Relaxed structures from a DFT study of Pb on Ge's site at the perfect screw dislocation in Ge (Fd-3m)

They can include metastable forms and reference structures, such as a clean host or a free molecule. Learned potentials proposed many of the starting structures, and made any amorphous part.

The defect in the dipole's cell (Ge575Pb), relaxed in r2SCAN:
576
Lattice="21.2816 -19.7002 2.0054 20.7081 19.7002 -2.014 0 0 16.0607" pbc="T T T"
Ge 30.172 10.256 -1.01
Ge 27.837 9.486 -0.781
Ge 13.866 6.902 -0.655
Ge 13.872 9.361 -0.72
Ge 25.513 6.221 -0.577
Ge 16.188 10.207 -0.581
Ge 23.173 10.29 -0.569
Ge 25.486 13.591 -0.611
Ge 18.552 6.14 -0.486
Ge 20.866 6.986 -0.478
Ge 20.856 9.445 -0.523
Ge 16.187 12.668 -0.548
Ge 23.165 12.751 -0.517
Ge 18.501 13.509 -0.473
Ge 18.583 3.682 -0.34
Ge 18.477 15.968 -0.338
Ge 20.782 16.825 -0.316
Ge 20.719 19.28 -0.06
Ge 16.444 0.38 -0.029
Ge 40.818 0.407 -0.003
Ge 14.188 -0.475 0.052
Ge 5.837 0.472 0.084
Ge 30.082 0.572 0.197
Ge 25.754 -3.661 0.421
Ge 14.114 -2.938 0.375
Ge 5.714 2.92 0.374
Ge 36.077 3.628 0.39
Ge 33.762 2.767 0.51
Ge 28.07 -2.809 0.585
Ge 8.047 3.669 0.632
Ge 11.826 -6.294 0.745
Ge 11.835 -3.875 0.667
Ge 8.046 6.148 0.737
Ge 30.469 -6.991 0.873
Ge 31.354 6.977 0.869
Ge 31.359 9.437 0.944
Ge 10.361 9.414 1.018
Ge 9.472 -6.984 1.079
Ge 10.361 6.948 1.097
Ge 32.778 -6.173 1.229
Ge 28.999 6.284 1.2
Ge 12.697 10.191 1.24
Ge 32.777 -3.693 1.329
Ge 28.989 3.866 1.267
Ge 26.676 10.291 1.281
Ge 26.673 12.759 1.343
Ge 7.063 -2.774 1.436
Ge 12.752 2.797 1.408
Ge 15.05 6.106 1.402
Ge 17.361 9.402 1.443
Ge 24.348 9.477 1.421
Ge 15.012 13.484 1.447
Ge 22.04 6.171 1.537
Ge 17.369 6.943 1.494
Ge 24.354 7.018 1.455
Ge 19.678 10.245 1.484
Ge 19.668 12.704 1.528
Ge 21.981 13.549 1.516
Ge 4.749 -3.64 1.559
Ge 35.109 -2.939 1.585
Ge 26.69 2.966 1.551
Ge 15.069 3.645 1.554
Ge 10.752 -0.568 1.675
Ge 19.758 2.859 1.703
Ge 22.064 3.711 1.676
Ge 21.949 16.006 1.66
Ge 26.577 0.527 1.811
Ge 34.998 -0.489 1.861
Ge 17.538 -0.452 2.04
Ge 24.357 -0.393 1.977
Ge 2.293 0.44 1.985
Ge 12.969 0.369 1.966
Ge 19.838 0.405 1.986
Ge 37.313 0.376 1.974
Ge 6.973 -0.34 2.114
Ge 20.041 -16.839 2.269
Ge 22.346 -15.984 2.294
Ge 22.244 -3.694 2.314
Ge 17.595 -2.909 2.282
Ge 37.257 2.825 2.347
Ge 22.32 -13.526 2.433
Ge 19.956 -6.998 2.442
Ge 15.287 -3.754 2.385
Ge 24.555 -2.84 2.362
Ge 4.544 3.74 2.388
Ge 17.659 -12.762 2.472
Ge 24.635 -12.687 2.512
Ge 17.649 -10.301 2.526
Ge 24.633 -10.227 2.549
Ge 19.967 -9.459 2.485
Ge 15.301 -6.21 2.523
Ge 22.271 -6.154 2.456
Ge 15.339 -13.602 2.561
Ge 26.957 -6.926 2.632
Ge 10.624 -2.893 2.614
Ge 32.569 3.677 2.646
Ge 12.987 -9.493 2.731
Ge 26.951 -9.384 2.692
Ge 12.988 -7.044 2.739
Ge 29.312 -3.686 2.722
Ge 29.305 -6.153 2.816
Ge 30.312 0.654 2.77
Ge 9.2 3.006 2.766
Ge 32.562 6.137 2.797
Ge 9.101 0.596 3.049
Ge 30.174 10.266 3.012
Ge 33.981 -7.055 3.238
Ge 8.298 -6.129 3.159
Ge 30.226 3.034 3.18
Ge 11.549 6.111 3.175
Ge 8.313 -3.655 3.281
Ge 11.552 3.64 3.318
Ge 27.845 7.017 3.276
Ge 13.864 9.397 3.302
Ge 27.844 9.479 3.266
Ge 31.624 -2.906 3.359
Ge 13.872 6.931 3.367
Ge 16.189 10.214 3.434
Ge 23.169 10.282 3.443
Ge 25.482 13.578 3.392
Ge 18.545 6.131 3.526
Ge 25.521 6.204 3.46
Ge 20.861 6.978 3.533
Ge 20.852 9.437 3.488
Ge 16.181 12.673 3.467
Ge 23.163 12.741 3.494
Ge 18.495 13.517 3.544
Ge 36.283 -3.758 3.589
Ge 3.545 -2.837 3.628
Ge 16.261 2.818 3.62
Ge 25.537 3.745 3.586
Ge 38.59 -2.911 3.692
Ge 23.232 2.897 3.707
Ge 18.573 3.671 3.671
Ge 18.471 15.977 3.682
Ge 20.776 16.828 3.704
Ge 38.538 -0.453 3.931
Pb 28.06 -0.322 3.903
Ge 3.38 -0.393 3.982
Ge 21.006 -0.419 4.024
Ge 16.305 0.371 3.992
Ge 23.29 0.443 3.989
Ge 34.018 0.371 4.009
Ge 40.838 0.403 3.985
Ge 20.696 19.282 3.984
Ge 13.987 -0.491 4.101
Ge 5.637 0.459 4.065
Ge 23.522 -16.807 4.274
Ge 18.862 -16.028 4.313
Ge 18.766 -3.728 4.307
Ge 21.071 -2.874 4.286
Ge 31.81 -0.574 4.26
Ge 18.792 -6.186 4.443
Ge 25.737 -3.677 4.448
Ge 14.111 -2.939 4.389
Ge 5.712 2.922 4.391
Ge 36.07 3.647 4.422
Ge 18.831 -13.569 4.458
Ge 25.807 -13.503 4.523
Ge 21.147 -12.725 4.451
Ge 21.135 -10.266 4.496
Ge 23.453 -9.43 4.541
Ge 16.478 -7.024 4.518
Ge 23.441 -6.973 4.49
Ge 14.179 -12.771 4.619
Ge 16.485 -9.481 4.551
Ge 25.757 -6.137 4.594
Ge 11.778 -3.688 4.644
Ge 28.082 -2.945 4.641
Ge 33.753 2.8 4.556
Ge 28.129 -12.689 4.7
Ge 14.171 -10.32 4.689
Ge 28.13 -10.233 4.717
Ge 11.78 -6.167 4.746
Ge 7.991 3.858 4.688
Ge 8.001 6.277 4.768
Ge 30.469 -6.995 4.906
Ge 31.356 6.952 4.875
Ge 30.461 -9.455 4.974
Ge 10.366 9.423 5.036
Ge 31.354 9.419 4.956
Ge 9.465 -6.967 5.106
Ge 10.357 6.963 5.105
Ge 32.823 -6.3 5.233
Ge 29.041 6.139 5.229
Ge 32.836 -3.879 5.307
Ge 29.043 3.652 5.33
Ge 12.694 10.208 5.287
Ge 26.658 10.315 5.293
Ge 7.073 -2.817 5.418
Ge 15.049 6.09 5.414
Ge 24.341 9.477 5.435
Ge 26.656 12.771 5.362
Ge 12.762 2.758 5.455
Ge 17.368 6.937 5.51
Ge 24.344 7.018 5.471
Ge 17.362 9.399 5.457
Ge 19.68 10.243 5.497
Ge 19.672 12.704 5.538
Ge 15.017 13.484 5.472
Ge 21.988 13.552 5.527
Ge 4.755 -3.661 5.56
Ge 35.115 -2.939 5.6
Ge 26.692 2.947 5.625
Ge 15.078 3.623 5.572
Ge 22.031 6.174 5.551
Ge 9.07 0.549 5.689
Ge 19.75 2.86 5.715
Ge 22.055 3.715 5.69
Ge 21.96 16.012 5.671
Ge 35.207 -0.477 5.932
Ge 17.533 -0.456 6.003
Ge 6.855 -0.389 5.979
Ge 24.469 -0.393 6.032
Ge 19.815 0.404 5.973
Ge 37.46 0.377 6.009
Ge 12.851 0.324 6.13
Ge 2.289 0.437 6.053
Ge 26.745 0.519 6.054
Ge 20.047 -16.844 6.28
Ge 22.352 -15.995 6.305
Ge 22.244 -3.69 6.332
Ge 17.586 -2.911 6.287
Ge 22.326 -13.536 6.446
Ge 15.281 -3.761 6.403
Ge 24.556 -2.842 6.39
Ge 37.281 2.821 6.354
Ge 4.54 3.738 6.401
Ge 17.66 -12.754 6.492
Ge 24.64 -12.696 6.528
Ge 17.651 -10.294 6.545
Ge 19.968 -9.454 6.504
Ge 19.958 -6.994 6.463
Ge 15.3 -6.218 6.53
Ge 22.273 -6.151 6.473
Ge 15.342 -13.592 6.591
Ge 24.63 -10.239 6.564
Ge 26.947 -6.966 6.643
Ge 9.201 2.872 6.633
Ge 12.978 -9.496 6.716
Ge 26.956 -9.428 6.703
Ge 12.977 -7.036 6.703
Ge 29.287 -3.73 6.743
Ge 32.508 3.635 6.696
Ge 10.626 -3.022 6.777
Ge 32.523 6.111 6.821
Ge 29.282 -6.183 6.86
Ge 31.711 -0.613 6.922
Ge 30.171 10.253 7.021
Ge 10.722 -0.613 7.062
Ge 8.277 -6.126 7.185
Ge 31.629 -3.027 7.228
Ge 11.529 6.105 7.183
Ge 27.833 7.026 7.24
Ge 27.837 9.478 7.249
Ge 33.978 -7.034 7.305
Ge 8.274 -3.657 7.329
Ge 11.511 3.632 7.301
Ge 13.872 9.36 7.31
Ge 30.196 2.871 7.366
Ge 13.866 6.902 7.375
Ge 16.188 10.206 7.449
Ge 25.486 13.591 7.419
Ge 18.552 6.139 7.543
Ge 25.512 6.219 7.476
Ge 20.855 9.445 7.507
Ge 23.172 10.291 7.46
Ge 16.188 12.667 7.482
Ge 23.164 12.751 7.512
Ge 36.282 -3.759 7.603
Ge 3.566 -2.84 7.633
Ge 16.278 2.825 7.647
Ge 25.52 3.769 7.621
Ge 20.866 6.985 7.552
Ge 18.502 13.509 7.557
Ge 38.585 -2.91 7.719
Ge 23.221 2.895 7.717
Ge 18.583 3.681 7.69
Ge 18.478 15.967 7.693
Ge 20.783 16.825 7.714
Ge 33.844 0.319 7.867
Ge 38.544 -0.456 8.003
Ge 3.52 -0.392 8.004
Ge 20.956 -0.422 8.025
Ge 16.445 0.379 8
Ge 23.249 0.436 7.977
Ge 40.821 0.407 8.031
Ge 20.723 19.28 7.972
Ge 14.188 -0.476 8.081
Ge 27.844 -0.394 8.089
Ge 5.838 0.471 8.114
Ge 23.515 -16.806 8.301
Ge 18.875 -16.019 8.324
Ge 18.751 -3.727 8.32
Ge 21.056 -2.876 8.298
Ge 30.067 0.548 8.314
Ge 14.114 -2.939 8.405
Ge 5.714 2.919 8.405
Ge 36.073 3.624 8.422
Ge 18.841 -13.562 8.471
Ge 25.809 -13.504 8.548
Ge 21.155 -12.72 8.462
Ge 21.143 -10.262 8.509
Ge 16.463 -7.031 8.536
Ge 23.449 -6.963 8.506
Ge 18.778 -6.187 8.458
Ge 25.746 -3.67 8.458
Ge 33.758 2.756 8.541
Ge 14.147 -12.775 8.638
Ge 16.471 -9.49 8.568
Ge 23.46 -9.422 8.555
Ge 25.77 -6.132 8.605
Ge 28.065 -2.831 8.615
Ge 14.144 -10.307 8.703
Ge 11.834 -3.876 8.698
Ge 8.047 3.667 8.662
Ge 28.123 -12.671 8.769
Ge 28.126 -10.219 8.766
Ge 11.825 -6.296 8.775
Ge 8.047 6.145 8.769
Ge 30.47 -6.999 8.929
Ge 31.348 6.97 8.899
Ge 30.467 -9.46 9
Ge 31.356 9.431 8.976
Ge 9.471 -6.986 9.111
Ge 10.362 6.943 9.131
Ge 10.364 9.408 9.055
Ge 28.994 6.277 9.235
Ge 32.78 -6.174 9.263
Ge 28.982 3.856 9.31
Ge 12.698 10.19 9.272
Ge 26.675 10.292 9.308
Ge 32.78 -3.692 9.36
Ge 12.751 2.795 9.437
Ge 15.049 6.106 9.431
Ge 26.673 12.76 9.372
Ge 7.063 -2.775 9.466
Ge 17.368 6.943 9.523
Ge 24.348 7.03 9.491
Ge 17.361 9.402 9.473
Ge 24.344 9.485 9.454
Ge 19.677 10.246 9.514
Ge 15.014 13.483 9.478
Ge 21.98 13.551 9.545
Ge 4.748 -3.641 9.589
Ge 35.111 -2.939 9.617
Ge 26.701 2.924 9.617
Ge 15.068 3.644 9.583
Ge 22.037 6.173 9.569
Ge 19.668 12.704 9.558
Ge 10.75 -0.569 9.702
Ge 19.754 2.859 9.736
Ge 22.06 3.712 9.71
Ge 21.949 16.007 9.69
Ge 34.99 -0.489 9.896
Ge 24.368 -0.398 10.035
Ge 2.295 0.44 10.016
Ge 12.967 0.367 9.994
Ge 19.825 0.405 10.025
Ge 37.307 0.375 10.007
Ge 26.626 0.46 9.984
Ge 17.528 -0.454 10.074
Ge 6.973 -0.341 10.145
Ge 20.042 -16.838 10.3
Ge 22.347 -15.983 10.325
Ge 22.232 -3.699 10.343
Ge 17.591 -2.911 10.314
Ge 15.284 -3.757 10.416
Ge 24.537 -2.844 10.393
Ge 37.259 2.824 10.377
Ge 4.545 3.741 10.418
Ge 22.321 -13.525 10.464
Ge 17.656 -12.765 10.503
Ge 24.636 -12.685 10.544
Ge 19.965 -9.461 10.516
Ge 19.953 -7.001 10.474
Ge 22.267 -6.157 10.486
Ge 15.334 -13.608 10.593
Ge 17.646 -10.304 10.557
Ge 24.634 -10.225 10.58
Ge 15.298 -6.213 10.554
Ge 10.623 -2.893 10.643
Ge 26.951 -9.383 10.724
Ge 26.956 -6.925 10.663
Ge 29.31 -3.658 10.746
Ge 32.548 3.642 10.678
Ge 12.983 -9.497 10.762
Ge 12.986 -7.047 10.77
Ge 9.2 3.004 10.797
Ge 32.544 6.111 10.825
Ge 29.295 -6.133 10.859
Ge 30.101 0.593 10.958
Ge 30.173 10.267 11.041
Ge 9.102 0.595 11.079
Ge 8.297 -6.129 11.189
Ge 30.196 3.005 11.229
Ge 11.552 6.105 11.206
Ge 33.983 -7.056 11.269
Ge 8.313 -3.655 11.311
Ge 11.553 3.636 11.349
Ge 27.84 7.026 11.305
Ge 13.865 9.396 11.333
Ge 27.841 9.485 11.295
Ge 31.626 -2.898 11.388
Ge 13.872 6.93 11.398
Ge 25.482 13.58 11.421
Ge 25.518 6.209 11.488
Ge 20.851 9.439 11.519
Ge 16.19 10.214 11.465
Ge 23.165 10.291 11.474
Ge 16.182 12.672 11.497
Ge 23.161 12.748 11.525
Ge 36.283 -3.759 11.621
Ge 25.534 3.75 11.617
Ge 18.541 6.133 11.556
Ge 20.857 6.98 11.563
Ge 18.496 13.517 11.574
Ge 38.59 -2.911 11.722
Ge 3.544 -2.836 11.658
Ge 16.257 2.818 11.65
Ge 23.231 2.896 11.738
Ge 18.568 3.673 11.701
Ge 18.471 15.977 11.712
Ge 20.776 16.828 11.735
Ge 27.976 -0.34 11.911
Ge 38.538 -0.453 11.96
Ge 3.381 -0.392 12.013
Ge 16.294 0.371 12.023
Ge 23.281 0.441 12.028
Ge 33.977 0.373 12.029
Ge 40.838 0.404 12.015
Ge 20.697 19.282 12.013
Ge 13.979 -0.492 12.131
Ge 20.998 -0.42 12.058
Ge 5.638 0.459 12.096
Ge 23.522 -16.807 12.305
Ge 18.864 -16.026 12.343
Ge 18.761 -3.731 12.338
Ge 21.066 -2.875 12.318
Ge 31.766 -0.573 12.313
Ge 14.11 -2.939 12.42
Ge 5.712 2.921 12.421
Ge 36.071 3.647 12.45
Ge 18.833 -13.566 12.489
Ge 21.15 -12.719 12.482
Ge 21.141 -10.258 12.526
Ge 16.474 -7.029 12.549
Ge 23.453 -6.953 12.521
Ge 18.788 -6.189 12.474
Ge 25.744 -3.64 12.466
Ge 25.808 -13.503 12.554
Ge 14.165 -12.787 12.649
Ge 16.478 -9.489 12.581
Ge 23.46 -9.416 12.571
Ge 25.774 -6.109 12.622
Ge 28.061 -2.777 12.593
Ge 33.753 2.802 12.587
Ge 28.129 -12.689 12.731
Ge 14.163 -10.331 12.719
Ge 28.131 -10.232 12.747
Ge 11.777 -3.688 12.674
Ge 7.991 3.858 12.718
Ge 11.779 -6.167 12.777
Ge 8.002 6.277 12.798
Ge 30.467 -6.988 12.936
Ge 31.356 6.956 12.903
Ge 30.459 -9.45 13.005
Ge 31.355 9.422 12.984
Ge 9.464 -6.967 13.136
Ge 10.358 6.96 13.133
Ge 10.368 9.418 13.061
Ge 32.823 -6.3 13.262
Ge 32.832 -3.88 13.337
Ge 29.038 6.163 13.259
Ge 12.694 10.208 13.316
Ge 26.657 10.319 13.323
Ge 7.073 -2.816 13.448
Ge 29.036 3.687 13.352
Ge 15.048 6.09 13.445
Ge 26.656 12.774 13.392
Ge 12.762 2.757 13.486
Ge 17.367 6.938 13.541
Ge 24.339 7.029 13.493
Ge 17.362 9.4 13.488
Ge 24.338 9.485 13.463
Ge 19.68 10.244 13.528
Ge 15.016 13.484 13.501
Ge 4.755 -3.66 13.59
Ge 35.111 -2.939 13.629
Ge 26.707 2.931 13.628
Ge 15.077 3.623 13.604
Ge 22.029 6.176 13.579
Ge 19.672 12.705 13.57
Ge 21.988 13.554 13.559
Ge 9.071 0.549 13.721
Ge 19.746 2.861 13.743
Ge 22.051 3.717 13.717
Ge 21.96 16.014 13.702
Ge 35.191 -0.474 13.947
Ge 26.838 0.481 13.921
Ge 17.523 -0.457 14.031
Ge 6.855 -0.388 14.009
Ge 24.514 -0.383 14.039
Ge 19.801 0.405 13.998
Ge 37.449 0.377 14.031
Ge 2.289 0.437 14.083
Ge 12.85 0.323 14.163
Ge 20.048 -16.843 14.31
Ge 22.353 -15.993 14.335
Ge 17.584 -2.911 14.319
Ge 15.281 -3.761 14.434
Ge 22.248 -3.685 14.361
Ge 24.56 -2.83 14.415
Ge 37.281 2.822 14.383
Ge 4.541 3.739 14.431
Ge 22.328 -13.533 14.476
Ge 17.659 -12.753 14.522
Ge 19.97 -9.451 14.534
Ge 19.961 -6.992 14.493
Ge 22.278 -6.146 14.504
Ge 15.341 -13.592 14.62
Ge 24.642 -12.691 14.558
Ge 17.651 -10.293 14.574
Ge 24.634 -10.232 14.594
Ge 15.299 -6.218 14.56
Ge 12.978 -9.494 14.745
Ge 26.96 -9.419 14.731
Ge 12.977 -7.035 14.733
Ge 26.951 -6.952 14.669
Ge 29.269 -3.66 14.733
Ge 9.201 2.872 14.663
Ge 32.518 3.649 14.722
Ge 10.626 -3.021 14.808
Ge 32.528 6.122 14.849
Ge 29.275 -6.135 14.867
Ge 31.736 -0.619 14.934
Ge 10.722 -0.612 15.096
Ge 8.277 -6.124 15.215
Ge 11.529 6.105 15.213
Ge 33.978 -7.035 15.334
Ge 31.624 -3.024 15.258
Ge 11.511 3.632 15.332
Ge 27.833 7.038 15.27
Ge 8.275 -3.656 15.359
Ge 30.202 2.903 15.369
Ge 36.279 -3.759 15.632
Ge 25.519 3.773 15.615
Ge 38.584 -2.91 15.748
Ge 3.566 -2.84 15.664
Ge 16.279 2.826 15.677
Ge 23.222 2.897 15.74
Ge 33.853 0.328 15.897
Ge 38.538 -0.456 16.026
Ge 3.52 -0.392 16.035
Ge 20.96 -0.42 16.034
Ge 27.853 -0.379 16.043
Ge 23.256 0.437 15.978
Ge 23.515 -16.805 16.331
Ge 18.757 -3.725 16.35
Ge 21.063 -2.873 16.328
Ge 18.875 -16.019 16.353
Ge 18.842 -13.561 16.5
Ge 21.155 -12.718 16.492
Ge 21.145 -10.26 16.539
Ge 23.454 -6.958 16.536
Ge 18.781 -6.184 16.488
Ge 25.81 -13.503 16.578
Ge 16.474 -9.487 16.597
Ge 23.462 -9.418 16.585
Ge 16.466 -7.028 16.565
Ge 25.776 -6.125 16.635
Ge 14.152 -12.769 16.668
Ge 14.147 -10.302 16.732
Ge 28.123 -12.668 16.797
Ge 28.127 -10.215 16.793
Ge 30.467 -9.454 17.016
